Computed values

Formula  Case  Functional  Remark  Isotropic ¹¹⁵In hyperfine coupling a [MHz]  Axial ¹¹⁵In hyperfine coupling b (A∥ = a + 2b) [MHz]
bixbyite indium oxide  Mo atom occupying an In lattice site (Mo_In), charge +2, spin 1/2, on the In site with 6 O at a mean 2.19 Å, about C2 symmetry, nucleus: In with 6 O at 2.14 to 2.42 Å, 3.43 Å from the atom with the most spin, mean of 2 alike  r2SCAN on HSE06 geometries  the isotropic part lacks core polarization  73.4  0.93